Ge₂BiSb₃Te₄Se₄ (Cm, No. 8) by hybrid DFT (HSE06) (remark: doubtful: it includes the strain energy of another functional's geometry) → alloy formation enthalpy from the Cm parent compounds Ge₂BiSb₃Te₈ and Ge₂BiSb₃Se₈ 37.27 meV/atom